{"compound": "tetragonal Ag2AlBSe4", "space_group": "I-4, #82", "method": "r2SCAN meta-GGA", "static dielectric constant": 9.4}